Computed values

According to optB88-vdW on rev-vdW-DF2 geometries, an ordered monolayer of the phosphonic acid C12H27O3P (R-PO(OH)2 → RPO3* + H2, R = dodecyl) on clean Ru(0001) (molecules packed at 3.97 per nm², 1 to a cell) (remark: not checked against measurements; noisy by about 0.05 eV) has a work function Φ of the uncoated substrate of 5.32 eV.